Computed values

W(110)/w-AlN(0001)/W(110) capacitor in short circuit, t_FE = 8 cation layers, W (bcc) strained to the FE, abrupt interfaces, single domain by TASK on r2SCAN+rVV10 geometries (remark: the same calculation in HSE06 missed its lab check) → electron Schottky barrier height with polarization pointing away from the interface 2.85 eV, electron barrier height for polarization directed toward the interface 3.75 eV, hole injection barrier at the electrode from which the polarization points away 3.18 eV, φ_Bp at the interface where P points from the film into the electrode 2.29 eV
short-circuited TaN(111)/Al0.75Y0.25N(0001)/TaN(111) capacitor with a wurtzite film and Ta-terminated electrodes, single-domain film of 8 cation layers, zigzag-chain ordering of the minority cation, abrupt interfaces, rocksalt TaN coherently strained to the film by HSE06 band edges on the r2SCAN+rVV10 line-up (remark: this method missed its lab check; the electrode is strained by up to 7.8%; an electrode reconstructed) → electron Schottky barrier height with polarization pointing away from the interface 1.13 eV, electron barrier height for polarization directed toward the interface 1.51 eV, hole injection barrier at the electrode from which the polarization points away 2.92 eV, φ_Bp at the interface where P points from the film into the electrode 2.53 eV
a shorted capacitor of polar (Pca21) HfO2 (001) between V-ended VN(111) electrodes, 8 cation planes thick, rock-salt VN strained to fit the film, abrupt single-domain model, polarization counted from cubic fluorite by PBEsol on r2SCAN+rVV10 geometries (remark: the same calculation in HSE06 missed its lab check) → electron Schottky barrier height with polarization pointing away from the interface 1.29 eV, electron barrier height for polarization directed toward the interface 1.61 eV, hole injection barrier at the electrode from which the polarization points away 3.12 eV, φ_Bp at the interface where P points from the film into the electrode 2.80 eV
ferroelectric t-PbTiO3(001) (P4mm) between (001)-oriented platinum plates with no voltage across them, 17 cation planes thick, ending in TiO2, fcc Pt strained to fit the film, abrupt single-domain model, with Sn in place of all the outermost cations at its top interface, polarized away from the top interface by HSE06 band edges on the r2SCAN+rVV10 line-up (remark: this method missed its lab check) → electron Schottky barrier height with polarization pointing away from the interface 1.19 eV, electron barrier height for polarization directed toward the interface 1.01 eV, hole injection barrier at the electrode from which the polarization points away 1.76 eV, φ_Bp at the interface where P points from the film into the electrode 1.93 eV
short-circuited capacitor of (001)-oriented monoclinic HfO2 (space group P21/c) with (110)-oriented tungsten electrodes, 8 cation planes thick, clamped to the polar phase's lattice, twofold axis a along the polar phase's long axis, bcc W strained to fit the film, abrupt single-domain model by PBEsol on r2SCAN+rVV10 geometries (remark: the same calculation in HSE06 missed its lab check) → average electron Schottky barrier of the top and bottom interfaces 1.04 eV, average p-type Schottky barrier height of the two interfaces 2.99 eV
Rh(111)/w-GaN(0001)/Rh(111) capacitor in short circuit, 8 cation layers, fcc rhodium pseudomorphic to the film, single ferroelectric domain, abrupt junctions by HSE06 band edges on the r2SCAN+rVV10 line-up (remark: this method missed its lab check; in GaN, electron barriers came out too high and hole barriers too low) → electron Schottky barrier height with polarization pointing away from the interface 1.64 eV, electron barrier height for polarization directed toward the interface 1.81 eV, hole injection barrier at the electrode from which the polarization points away 1.61 eV, φ_Bp at the interface where P points from the film into the electrode 1.44 eV
Pt(111)/w-Al0.67Sc0.33N(0001)/Pt(111) capacitor in short circuit, 8 cation planes thick, ordered alloy with zigzag chains of the rarer cation, at -1% biaxial strain, fcc Pt strained to fit the film, abrupt single-domain model by PBEsol with a finer k-mesh on r2SCAN+rVV10 geometries (remark: the same calculation in HSE06 missed its lab check) → electron Schottky barrier height with polarization pointing away from the interface 1.65 eV, electron barrier height for polarization directed toward the interface 1.99 eV, hole injection barrier at the electrode from which the polarization points away 1.31 eV, φ_Bp at the interface where P points from the film into the electrode 0.97 eV
ferroelectric o-phase (Pca21) Hf0.5Zr0.5O2 (001) layer between two grounded W (110) contacts, 8 cation planes thick, ordered alloy, bcc W strained to fit the film, abrupt single-domain model, polarization counted from cubic fluorite, with 1/2 O removed for each outermost cation at its top interface, polarized away from the top interface by spin-polarized r2SCAN+rVV10 on geometries relaxed without spin (remark: the same calculation in HSE06 missed its lab check) → electron Schottky barrier height with polarization pointing away from the interface 1.62 eV, electron barrier height for polarization directed toward the interface 1.93 eV, hole injection barrier at the electrode from which the polarization points away 3.00 eV, φ_Bp at the interface where P points from the film into the electrode 2.70 eV
Al(111)/w-Al0.67Sc0.33N(0001)/Al(111) capacitor in short circuit, 8 cation planes thick, ordered alloy with zigzag chains of the rarer cation, fcc Al strained to fit the film, abrupt single-domain model, with 2/3 N added for each outermost cation at its top interface, polarized toward the top interface by r2SCAN+rVV10 (remark: the same calculation in HSE06 missed its lab check; an electrode reconstructed) → electron Schottky barrier height with polarization pointing away from the interface 0.94 eV, electron barrier height for polarization directed toward the interface 0.98 eV, hole injection barrier at the electrode from which the polarization points away 2.42 eV, φ_Bp at the interface where P points from the film into the electrode 2.38 eV
ferroelectric o-phase (Pca21) Hf0.5Zr0.5O2 (111) layer between two grounded Ru (0001) contacts, 6 cation planes thick, ordered alloy, hcp Ru strained to fit the film, abrupt single-domain model, polarization counted from cubic fluorite, with Y in place of all the outermost cations and 1/2 O removed for each outermost cation at its top interface, polarized away from the top interface by LDA on r2SCAN+rVV10 geometries (remark: the same calculation in HSE06 missed its lab check) → electron Schottky barrier height with polarization pointing away from the interface 2.16 eV, electron barrier height for polarization directed toward the interface 1.65 eV, hole injection barrier at the electrode from which the polarization points away 1.80 eV, φ_Bp at the interface where P points from the film into the electrode 2.30 eV
Al(111)/w-AlN(0001)/Al(111) capacitor in short circuit, 6 cation layers, fcc aluminum pseudomorphic to the film, single ferroelectric domain, abrupt junctions by TASK on r2SCAN+rVV10 geometries (remark: the same calculation in HSE06 missed its lab check; the film is so thin that its interfaces distort its middle; an electrode reconstructed) → electron Schottky barrier height with polarization pointing away from the interface 3.00 eV, electron barrier height for polarization directed toward the interface 3.15 eV, hole injection barrier at the electrode from which the polarization points away 3.01 eV, φ_Bp at the interface where P points from the film into the electrode 2.86 eV
ferroelectric t-BaTiO3(001) (P4mm) between (001)-oriented platinum plates with no voltage across them, 21 cation planes thick, ending in TiO2, fcc Pt strained to fit the film, abrupt single-domain model by LDA on r2SCAN+rVV10 geometries (remark: the same calculation in HSE06 missed its lab check; carriers spilled into the film in r2SCAN+rVV10, so barriers and fields reflect a pinned band edge, not the interface) → electron Schottky barrier height with polarization pointing away from the interface 0.24 eV, electron barrier height for polarization directed toward the interface -0.26 eV, hole injection barrier at the electrode from which the polarization points away 1.53 eV, φ_Bp at the interface where P points from the film into the electrode 2.03 eV
tetragonal (P4mm) PbTiO3(001) sandwiched between SrO-terminated SrRuO3(001) electrodes under short-circuit conditions, 17 cation planes thick, ending in TiO2, cubic perovskite SrRuO3 strained to fit the film, abrupt single-domain model, with Hf in place of all the outermost cations at its top interface, polarized away from the top interface by HSE06 band edges on the r2SCAN+rVV10 line-up (remark: this method missed its lab check; sensitive to spin; carriers spilled into the film in r2SCAN+rVV10, so barriers and fields reflect a pinned band edge, not the interface) → electron Schottky barrier height with polarization pointing away from the interface 1.51 eV, electron barrier height for polarization directed toward the interface 0.09 eV, hole injection barrier at the electrode from which the polarization points away 1.36 eV, φ_Bp at the interface where P points from the film into the electrode 2.77 eV
shorted ferroelectric capacitor with P4mm BaTiO3(001) meeting the terminal Rh plane of RhAl(001) at both interfaces, 16 cation planes thick, ending in TiO2 below and BaO above, CsCl-type RhAl strained to fit the film, abrupt single-domain model, polarized toward the top interface by RPBE on r2SCAN+rVV10 geometries (remark: the same calculation in HSE06 missed its lab check; the electrode is strained by up to 5.7%; a band edge may be pinned at the Fermi level) → electron Schottky barrier height with polarization pointing away from the interface 0.26 eV, electron barrier height for polarization directed toward the interface 0.42 eV, hole injection barrier at the electrode from which the polarization points away 1.66 eV, φ_Bp at the interface where P points from the film into the electrode 1.49 eV
shorted ferroelectric capacitor with P4mm KNbO3(001) meeting the terminal Co plane of CoAl(001) at both interfaces, KO-terminated film of 17 cation planes, CoAl electrodes (CsCl structure) coherently strained to the film, sharp interfaces, monodomain by r2SCAN+rVV10 (remark: the same calculation in HSE06 missed its lab check; sensitive to spin; carriers spilled into the film in r2SCAN+rVV10, so barriers and fields reflect a pinned band edge, not the interface) → electron Schottky barrier height with polarization pointing away from the interface 0.68 eV, electron barrier height for polarization directed toward the interface -0.08 eV, hole injection barrier at the electrode from which the polarization points away 1.29 eV, φ_Bp at the interface where P points from the film into the electrode 2.06 eV
ferroelectric o-phase (Pca21) HfO2 (001) layer between two grounded Mo (110) contacts, abrupt single-domain model, 8 cation planes across the film, bcc Mo lattice-matched to the film by strain, cubic fluorite as the polarization reference by TASK on r2SCAN+rVV10 geometries (remark: the same calculation in HSE06 missed its lab check) → electron Schottky barrier height with polarization pointing away from the interface 2.48 eV, electron barrier height for polarization directed toward the interface 2.74 eV, hole injection barrier at the electrode from which the polarization points away 3.37 eV, φ_Bp at the interface where P points from the film into the electrode 3.12 eV